Nb3W [Pm-3n], shear strain of +1.12% between the [001] and [110] directions / PBEsol (remark: without LO-TO splitting) / ω_max(Γ) 257 cm⁻¹
Ca4TeSeF4 [Cmmm] / r2SCAN+D3(BJ) / mean high-frequency relative permittivity 4.266 / directionally averaged long-wavelength refractive index 2.066
CdPdAu6 [I4/mmm] / SCAN (remark: doubtful) / N(E) within ~0.2 eV of E_F 0.301 states/eV per atom
AgAlS2 [P3m1], shear strain of +3.38% between the [0001] and [11-20] directions / HSE06 / mean nearest-neighbor separation 2.407 Å / shortest Al–neighbor distance in the first coordination shell 2.369 Å / longest Al–neighbour distance in the first coordination sphere 2.464 Å